[BLYP] elpasolite-type Rb2NaAlF6, vanadium atom occupying an Al lattice site, 1 in 4 (remark: doubtful: it includes the strain energy of another functional's geometry): substitution energy = 2.5 eV
[SevenNet-l3i5 (machine-learned potential)] YRh6Si4 (space group P-6m2), Pt substituting for Rh (4-fold site), 1 in 18: substitution energy = -0.1 eV
[DFT-PBEsol] K2P2O5F2 (space group C2/c), Na atom occupying a K lattice site (Na_K), 1 in 8 (remark: doubtful: the cell isn't fully relaxed): substitution energy = 0.4 eV
[DFT-r2SCAN] Ca3Gd4O9 (space group R3), Sr atom occupying a Ca lattice site (Sr_Ca) (site 3 of 3), 1 in 6 (remark: doubtful: it includes the strain energy of another functional's geometry): substitution energy = 0.2 eV